Calculated properties

Q: What does r2SCAN give for AuAsTe (C2/c)?
A: The energy of formation is -0.07 eV per atom.

Q: What does N12 give for Rb2KCs3O6 (Imm2) (+2.4% biaxial strain in the (001) plane, other dimensions held)?
A: The mean electron mass is 0.69 electron masses.

Q: What does LDA give for Zr3Ca4O10 (I4/mmm) (at 2 GPa)?
A: The theoretical smallest direct gap is 3.345 eV.

Q: What does r2SCAN give for ScNi3Si2 (P6/mmm)?
A: The density of states within about 0.2 eV of the Fermi level is 0.713 states/eV per atom.